Relaxed structures from a DFT study of these cases:
- an O vacancy with added 2 H near the interface of orthorhombic Hf0.5Zr0.5O2(100) on amorphous SiO2
- an O vacancy near the interface of orthorhombic Hf0.5Zr0.5O2(100) on amorphous SiO2

They can include metastable forms and reference structures, such as a clean host or a free molecule. Learned potentials proposed many of the starting structures, and made any amorphous part.

A periodic cell (H2Hf25O173Si37Zr25, charge -2), relaxed in HSE06:
262
Lattice="11.3069 0 0 0.0483 11.343 0 0 0 25.8547" pbc="T T T"
O 9.704 7.98 -0.002
O 11.212 10.242 0.024
O 6.753 1.063 0.147
O 2.899 5.997 0.131
O 9.325 1.882 0.249
O 4.968 7.643 0.224
O 7.282 8.853 0.237
O 0.373 6.791 0.282
O 4.921 4.15 0.371
O 2.459 10.926 0.354
Zr 9.125 4.128 0.947
Zr 2.411 1.835 0.955
Hf 1.111 4.988 0.975
Hf 3.571 9.317 1.086
Zr 11.306 8.589 1.197
Hf 5.914 2.792 1.345
Zr 4.656 5.839 1.302
Zr 6.842 10.697 1.279
Hf 10.465 0.605 1.427
Hf 8.235 7.397 1.391
O 4.249 1.622 1.75
O 8.794 10.759 1.728
O 10.918 3.704 1.818
O 6.604 6.205 1.842
O 1.872 8.456 1.861
O 0.937 1.093 2.43
O 7.69 3.326 2.401
O 2.016 3.408 2.409
O 5.32 10.09 2.386
O 9.91 7.933 2.543
O 3.181 5.593 2.625
O 8.895 5.613 2.557
O 6.474 1.023 2.719
O 4.159 7.921 2.651
O 11.032 10.234 2.655
O 0.701 6.153 2.891
O 7.49 8.704 2.927
O 5.288 4.074 2.954
O 3.018 10.744 2.984
O 9.792 1.627 3.075
Zr 4.599 0.514 3.613
Zr 0.255 2.849 3.617
Zr 7.071 5.123 3.642
Zr 2.428 7.345 3.628
Zr 9.277 9.7 3.72
Hf 7.953 1.809 4.02
Hf 3.425 4.092 4.003
Hf 10.315 6.301 4.015
Hf 5.668 8.601 3.966
Hf 1.256 10.886 3.97
O 3.507 2.006 4.405
O 5.857 6.548 4.435
O 10.346 4.236 4.483
O 1.264 8.818 4.473
O 8.101 11.101 4.525
O 0.514 1.287 5.001
O 7.298 3.561 5.019
O 9.58 8.1 5.024
O 5.071 10.352 5
O 2.763 5.83 5.094
O 1.685 3.566 5.191
O 8.496 5.812 5.188
O 3.965 8.078 5.226
O 10.693 10.396 5.218
O 6.201 1.298 5.299
O 9.169 2.011 5.73
O 4.683 4.273 5.664
O 0.202 6.535 5.665
O 6.982 8.839 5.658
O 2.484 11.113 5.662
Zr 2.31 1.821 6.266
Zr 9.109 4.072 6.3
Zr 4.583 6.354 6.278
Zr 0.046 8.67 6.297
Zr 6.863 10.911 6.3
Hf 10.365 0.607 6.644
Hf 5.856 2.893 6.642
Hf 1.365 5.166 6.648
Hf 8.144 7.412 6.579
Hf 3.617 9.677 6.58
O 6.428 6.174 7.04
O 4.141 1.745 7.096
O 10.944 4.014 7.132
O 1.94 8.507 7.066
O 8.663 10.838 7.244
O 0.826 1.2 7.57
O 9.912 7.924 7.592
O 5.354 10.258 7.601
O 7.624 3.45 7.675
O 3.166 5.685 7.674
O 11.138 10.245 7.711
O 8.776 5.68 7.823
O 4.3 8.01 7.835
O 6.504 1.208 7.922
O 1.983 3.449 7.884
O 0.774 6.287 8.313
O 7.477 8.338 8.295
O 3.035 10.804 8.306
O 9.769 1.797 8.387
O 5.242 3.982 8.375
Zr 4.739 0.62 8.926
Zr 0.195 2.917 8.939
Zr 6.924 5.274 8.898
Zr 2.523 7.483 8.86
Hf 10.216 6.469 9.143
Zr 8.817 9.814 9.105
H 7.072 10.533 9.141
Hf 1.186 10.88 9.11
Hf 7.931 1.971 9.327
Hf 3.422 4.074 9.309
Hf 5.734 8.818 9.261
O 1.219 8.813 9.6
O 3.436 1.938 9.71
O 5.726 6.691 9.657
O 10.352 4.397 9.814
O 0.612 1.277 10.088
O 2.733 5.89 10.23
O 9.618 8.169 10.218
O 10.645 10.416 10.306
O 7.309 3.739 10.358
O 8.437 5.991 10.38
O 5.026 10.514 10.356
O 3.908 8.259 10.509
O 6.226 1.469 10.565
O 1.664 3.589 10.595
O 7.231 9.09 10.849
O 4.704 4.444 10.961
O 0.056 6.62 10.969
O 2.227 10.886 11.045
O 9.176 2.26 11.071
Zr 4.457 6.498 11.413
Zr 0.151 8.733 11.382
Zr 2.307 1.573 11.487
Zr 9.034 4.292 11.462
Hf 10.045 0.485 11.604
Zr 6.748 11.053 11.655
H 3.991 2.407 11.815
Hf 1.244 5.305 11.796
Hf 8.29 7.575 11.809
Hf 5.766 3.085 12.062
O 6.415 6.474 12.098
O 1.837 8.383 12.269
Hf 3.361 9.672 12.322
O 10.901 4.003 12.471
O 8.468 11.268 12.526
O 0.369 1.51 12.564
O 2.995 5.874 12.816
O 9.941 8.204 12.864
O 10.961 10.378 12.914
O 3.362 0.61 13.031
O 8.805 5.827 12.971
O 5.968 1.3 13.093
O 5.289 10.334 13.148
O 7.437 3.845 13.191
O 4.635 7.775 13.171
O 1.963 3.295 13.257
Si 0.349 2.894 13.353
Si 6.137 7.307 13.521
O 7.331 8.344 13.476
O 4.611 3.575 13.692
O 0.779 5.889 13.725
Si 4.789 0.427 13.796
Si 10.354 9.319 13.981
Si 7.805 5.175 14.094
Si 2.244 6.154 14.296
O 2.774 9.821 14.259
Si 3.193 3.576 14.391
O 6.517 6.091 14.569
O 11.091 2.697 14.813
O 0.301 8.797 14.838
O 9.204 9.622 15.092
O 2.823 4.924 15.184
O 2.47 7.427 15.242
Si 1.876 8.933 15.213
O 4.788 0.663 15.425
O 2.906 2.381 15.46
O 8.671 5.005 15.463
O 0.368 0.311 15.968
Si 11.098 1.801 16.143
Si 4.129 1.835 16.349
O 9.503 7.372 16.439
O 9.542 1.639 16.55
O 5.094 3.14 16.554
Si 9.203 8.964 16.579
Si 9.393 5.782 16.687
O 1.757 9.555 16.74
O 10.796 5.037 17.023
Si 0.519 10.513 17.135
O 0.574 2.671 17.263
O 7.522 3.059 17.368
O 7.774 9.161 17.388
O 10.414 9.714 17.374
Si 8.757 2.172 17.845
Si 6.058 3.563 17.767
O 3.681 1.413 17.864
Si 11.111 3.838 18.075
O 8.633 5.573 18.088
O 6.099 5.141 18.159
O 0.724 0.036 18.491
O 8.208 0.905 18.665
O 9.786 3.103 18.689
Si 7.083 8.918 18.857
Si 7.344 5.811 18.989
O 5.576 2.73 19.065
O 5.475 9.062 19.172
Si 4.252 1.847 19.331
O 0.69 4.357 19.296
O 7.316 7.385 19.26
O 1.323 6.903 19.672
O 7.801 9.95 19.875
Si 8.478 0.038 19.991
O 0.63 9.38 20.003
Si 0.325 10.946 19.979
O 4.683 0.522 20.124
O 10.079 11.168 20.229
O 3.309 2.663 20.384
O 7.477 5.082 20.418
Si 1.188 5.441 20.35
O 3.123 8.71 20.434
Si 1.581 8.235 20.555
Si 4.727 8.796 20.609
O 2.65 5.089 20.901
O 1.03 0.429 21.124
O 7.952 0.884 21.235
O 5.091 4.364 21.222
Si 3.578 3.902 21.43
O 5.246 7.456 21.352
O 0.209 5.535 21.64
Si 4.691 0.167 21.707
Si 6.598 4.626 21.691
O 5.102 9.949 21.686
O 1.043 7.964 22.06
O 7.243 3.261 22.239
O 3.272 0.401 22.375
Si 7.239 1.668 22.417
O 5.74 1.083 22.522
Si 1.702 0.645 22.565
O 6.53 5.775 22.829
Si 0.47 6.636 22.815
Si 5.497 7.027 22.9
O 3.359 3.663 23.017
O 1.397 2.126 23.137
O 4.119 6.679 23.638
O 10.421 6.762 23.671
O 1.229 10.915 23.665
O 8.086 1.398 23.767
O 1.655 6.248 23.815
O 6.194 8.225 23.752
Si 2.498 2.846 24.136
Si 2.859 6.955 24.662
O 3.3 1.73 24.952
O 2.707 8.481 25.146
Si 7.941 1.904 25.277
Si 10.214 6.443 25.271
Si 5.893 8.679 25.261
Si 1.148 11.089 25.259
O 1.869 3.58 25.483
O 10.703 4.808 25.529
O 7.459 3.405 25.621
O 5.223 10.103 25.632
O 0.594 1.212 25.765
O 8.661 5.897 25.804

A periodic cell (H2Hf25O173Si37Zr25, charge -2), relaxed in HSE06:
262
Lattice="11.3069 0 0 0.0483 11.343 0 0 0 25.8547" pbc="T T T"
O 9.701 7.976 0.007
O 11.209 10.24 0.027
O 2.898 5.994 0.141
O 6.75 1.058 0.157
O 4.969 7.635 0.227
O 7.281 8.851 0.246
O 9.322 1.879 0.259
O 0.371 6.787 0.295
O 4.915 4.142 0.384
O 2.456 10.924 0.366
Zr 2.413 1.83 0.967
Zr 9.122 4.124 0.957
Hf 1.109 4.983 0.985
Hf 3.57 9.316 1.097
Zr 11.303 8.589 1.203
Zr 4.655 5.836 1.31
Zr 6.839 10.693 1.291
Hf 10.462 0.603 1.437
Hf 5.91 2.786 1.359
Hf 8.233 7.393 1.399
O 8.791 10.756 1.739
O 4.245 1.615 1.766
O 10.916 3.697 1.828
O 6.604 6.195 1.848
O 1.87 8.453 1.87
O 0.935 1.089 2.443
O 7.687 3.319 2.414
O 2.013 3.403 2.421
O 5.318 10.087 2.4
O 3.18 5.589 2.635
O 8.895 5.607 2.563
O 9.908 7.929 2.55
O 6.471 1.018 2.731
O 4.162 7.915 2.651
O 11.032 10.23 2.658
O 0.7 6.147 2.903
O 7.486 8.695 2.937
O 5.284 4.066 2.967
O 3.017 10.735 3
O 9.789 1.618 3.088
Zr 4.603 0.505 3.637
Zr 0.253 2.84 3.627
Zr 7.066 5.114 3.647
Zr 2.432 7.344 3.632
Zr 9.272 9.701 3.727
Hf 7.945 1.794 4.039
Hf 3.418 4.085 4.011
Hf 10.314 6.299 4.018
Hf 5.665 8.599 3.978
Hf 1.252 10.881 3.978
O 3.505 1.999 4.421
O 5.851 6.541 4.441
O 10.347 4.232 4.492
O 1.257 8.811 4.483
O 8.092 11.089 4.539
O 0.512 1.282 5.018
O 7.292 3.554 5.034
O 9.574 8.094 5.033
O 5.063 10.341 5.019
O 2.751 5.826 5.102
O 1.682 3.557 5.204
O 8.492 5.802 5.181
O 3.954 8.07 5.221
O 10.688 10.392 5.211
O 6.197 1.286 5.316
O 9.171 2.009 5.739
O 4.666 4.264 5.675
O 0.175 6.524 5.689
O 6.969 8.823 5.675
O 2.474 11.111 5.676
Zr 2.315 1.814 6.283
Zr 9.117 4.067 6.295
Zr 4.572 6.352 6.283
Zr 0.04 8.668 6.301
Zr 6.869 10.889 6.353
Hf 10.372 0.599 6.647
Hf 5.848 2.889 6.641
Hf 8.136 7.39 6.566
Hf 3.597 9.666 6.585
Hf 1.361 5.158 6.653
O 6.425 6.138 7.029
O 4.144 1.736 7.118
O 10.945 3.999 7.141
O 1.935 8.474 7.064
O 8.695 10.817 7.23
O 0.823 1.21 7.598
O 9.864 7.981 7.628
O 5.319 10.243 7.62
O 7.629 3.453 7.692
O 3.16 5.67 7.679
O 11.194 10.245 7.678
O 8.793 5.679 7.81
O 4.291 7.989 7.825
O 6.516 1.218 7.915
O 1.98 3.445 7.898
O 0.762 6.285 8.315
O 7.43 8.279 8.286
O 3.025 10.785 8.321
O 9.755 1.792 8.393
O 5.248 3.971 8.388
Zr 4.775 0.587 8.945
Zr 0.192 2.911 8.945
Zr 6.92 5.292 8.895
Zr 2.519 7.47 8.862
Zr 8.765 9.708 9.048
Hf 1.183 10.877 9.119
Hf 10.216 6.462 9.15
Hf 7.908 2.025 9.289
Hf 3.429 4.055 9.314
Hf 5.711 8.825 9.26
O 1.214 8.81 9.6
O 3.438 1.915 9.723
O 5.712 6.678 9.66
O 10.352 4.394 9.818
H 8.279 0.122 9.925
O 0.571 1.272 10.126
O 2.734 5.869 10.232
O 9.634 8.14 10.235
O 10.63 10.415 10.303
O 7.308 3.742 10.358
O 8.433 5.983 10.377
O 4.95 10.493 10.432
O 3.882 8.239 10.506
O 6.222 1.466 10.56
O 1.665 3.572 10.605
O 7.246 9.085 10.825
O 4.706 4.432 10.973
O 0.072 6.61 10.973
O 9.183 2.244 11.051
O 2.196 10.888 11.065
Zr 4.462 6.49 11.41
Zr 0.15 8.73 11.379
Zr 2.329 1.576 11.492
Zr 9.039 4.285 11.463
Hf 10.15 0.511 11.604
Zr 6.693 11.024 11.651
H 4.006 2.407 11.826
Hf 1.256 5.297 11.801
Hf 8.297 7.582 11.803
Hf 5.775 3.082 12.069
O 6.424 6.483 12.093
O 1.834 8.389 12.273
Hf 3.369 9.668 12.296
O 8.488 11.253 12.363
O 10.905 3.992 12.476
O 0.397 1.511 12.614
O 3.001 5.879 12.82
O 9.947 8.216 12.869
O 10.962 10.399 12.93
O 3.375 0.619 13.033
O 8.815 5.83 12.965
O 5.981 1.294 13.098
O 7.447 3.851 13.193
O 4.641 7.782 13.159
O 5.3 10.338 13.161
O 1.976 3.311 13.267
Si 0.366 2.91 13.38
Si 6.144 7.319 13.512
O 7.332 8.363 13.467
O 4.625 3.572 13.703
O 0.787 5.88 13.733
Si 4.794 0.431 13.808
Si 10.362 9.326 13.986
Si 7.815 5.185 14.091
O 2.793 9.827 14.247
Si 2.251 6.159 14.299
Si 3.208 3.586 14.401
O 6.527 6.104 14.563
O 11.102 2.72 14.837
O 0.313 8.809 14.839
O 9.211 9.632 15.098
O 2.842 4.936 15.191
O 2.478 7.436 15.239
Si 1.891 8.945 15.203
O 4.793 0.671 15.434
O 2.91 2.39 15.468
O 8.678 5.017 15.462
O 0.376 0.325 15.978
Si 11.105 1.812 16.161
Si 4.132 1.843 16.358
O 9.513 7.381 16.443
O 9.546 1.647 16.564
O 5.095 3.149 16.561
Si 9.214 8.972 16.586
Si 9.398 5.79 16.69
O 1.776 9.567 16.731
O 10.797 5.042 17.033
Si 0.536 10.518 17.137
O 0.577 2.676 17.287
O 7.523 3.073 17.369
O 7.787 9.169 17.398
O 10.431 9.72 17.376
Si 6.059 3.574 17.774
O 3.684 1.421 17.872
Si 8.755 2.184 17.854
Si 11.111 3.847 18.09
O 8.631 5.584 18.088
O 6.099 5.152 18.166
O 0.752 0.029 18.498
O 8.195 0.921 18.673
O 9.782 3.115 18.7
Si 7.09 8.927 18.866
Si 7.346 5.82 18.995
O 5.579 2.739 19.071
O 5.481 9.068 19.178
Si 4.256 1.854 19.339
O 0.689 4.366 19.309
O 7.323 7.394 19.27
O 1.331 6.91 19.685
O 7.805 9.961 19.882
Si 8.481 0.051 19.994
O 0.624 9.382 20.023
Si 0.333 10.95 19.983
O 4.688 0.528 20.128
O 10.086 11.187 20.207
O 3.313 2.668 20.393
O 7.478 5.087 20.422
Si 1.191 5.447 20.364
O 3.124 8.723 20.441
Si 1.585 8.242 20.569
Si 4.73 8.803 20.615
O 2.651 5.091 20.916
O 1.029 0.432 21.135
O 7.966 0.889 21.248
O 5.094 4.366 21.232
Si 3.582 3.904 21.442
O 5.244 7.461 21.358
Si 4.695 0.173 21.711
Si 6.601 4.631 21.697
O 0.21 5.542 21.65
O 5.108 9.956 21.692
O 1.052 7.967 22.075
O 7.251 3.268 22.244
O 3.275 0.405 22.379
Si 7.245 1.674 22.425
O 5.744 1.091 22.523
Si 1.705 0.647 22.574
O 6.533 5.782 22.834
Si 0.472 6.639 22.828
Si 5.497 7.031 22.906
O 3.364 3.661 23.029
O 1.4 2.128 23.146
O 4.119 6.679 23.644
O 10.423 6.762 23.682
O 1.235 10.917 23.674
O 8.084 1.401 23.778
O 1.656 6.246 23.827
O 6.191 8.23 23.758
Si 2.501 2.845 24.148
Si 2.861 6.954 24.672
O 3.301 1.726 24.963
O 2.707 8.48 25.156
Si 7.937 1.902 25.289
Si 10.213 6.439 25.281
Si 5.892 8.676 25.27
Si 1.147 11.089 25.268
O 1.871 3.577 25.495
O 10.701 4.803 25.54
O 7.454 3.402 25.635
O 5.221 10.099 25.646
O 0.593 1.21 25.776
O 8.66 5.893 25.811
